Calculated properties

| Formula | Space group | Theory | Calculated band-gap energy [eV] | experimental value |
|---|---|---|---|---|
| NaLi3Hg2O4 | Pm | HSE06 | 3.46 | - |
| MgZnBi | P-3m1 | HSE06 | 0.00 | - |
| NbV2O6 | Cc | r2SCAN+U | 0.34 | - |
| Mg3MoN4 | C2/m | HSE06 | 2.92 | - |
| Hg4Se3IF | P-43m | r2SCAN+rVV10 | 0.00 | - |
| NaCaYTe3 | P3m1 | HSE06 | 1.61 | - |
| LiBa3RuIrO9 | P6_3mc | HSE06 | 1.79 | - |
| Ir2Cu2AgZn4Al | R-3m | r2SCAN+rVV10 | 0.00 | - |
| SrMo6Se6 | P-3 | GW (G₀W₀@HSE06) | 0.38 | - |
| MgCdGe2As2P2 | C2 | r2SCAN+rVV10 | 1.31 | - |
| Tl2W2O7 | P-1 | HSE06 | 4.41 | - |
| Mg2MoSe3 | P-1 | r2SCAN+rVV10 | 1.61 | - |
| rhombohedral BiAlO3 | R3c | HSE06 | 3.96 | - |
| MgSO3·5H2O | P1 | HSE06 | 6.54 | - |
| KTlBiF6 | Pc | HSE06 | 3.23 | - |
| AgPd2S3 | P-3m1 | GW (G₀W₀@r2SCAN) | 0.36 | - |
| Cu3ScO3 | P2/c | r²SCAN | 0.22 | - |
| TiNbN2 | R-3m | r²SCAN | 0.00 | - |
| SnCl2 | Fm-3m | HSE06 | 3.56 | SnCl2 (Pnma): band gap 3.9 eV |
| BaMn3S4 | Pbcm | r²SCAN | 1.66 | - |
| MgMnScO4 | Cm | r2SCAN+U | 0.33 | - |
| Pd5Ag2Si3 | Cm | r²SCAN | 0.00 | - |
| MgB2C2 | Cmce | r2SCAN+rVV10 | 1.27 | - |
| CdAlSiAs3 | I-42d | HSE06 | 1.70 | - |
| Ta2SbO7 | P1 | r2SCAN+rVV10 | 2.91 | - |
| Ba4Zn3Fe2Ge3O16 | P21 | HSE06 | 4.40 | - |
| Al4Ge3SiSe4 | P3m1 | HSE06 | 0.68 | - |
| BaSrVWO6 | R-3 | r2SCANh | 1.14 | - |
| CuMgAlTe3 | Cc | r2SCAN+rVV10 | 1.71 | - |
| ClF5 | Pnma | HSE06 | 5.61 | - |
| LaOs3O9 | P-3c1 | HSE06 | 1.94 | - |
| ScSnSbS5 | Pnma | r2SCAN+rVV10 | 1.08 | - |